DFT results

VSn2 in P6422 by DFT-PBEsol -> formation energy 0.1 eV per atom
hexagonal FeCoSi in P6_3/mmc by DFT-r2SCAN -> formation energy -0.3 eV per atom
monoclinic BaZrTiO5 in C2/c by DFT-r2SCAN -> formation energy -3.5 eV per atom
rhombohedral In7PN4Sb2 in R3m by DFT-r2SCAN (remark: doubtful: it includes the strain energy of another functional's geometry) -> formation energy 0.1 eV per atom